At the SCAN level, the Pt-Pb compound PtPb4 (P4/nbm, No. 125) (biaxially strained by -1.5% in the (100) plane) shows a DOS within ~0.2 eV of EF of 0.442 states/eV per atom.
At the DFT-PBE level, scandium indium nitride (ScInN2) (P4/mmm, No. 123) (remark: doubtful) shows a harmonic mean of the directional hole effective masses of 0.536 m_0.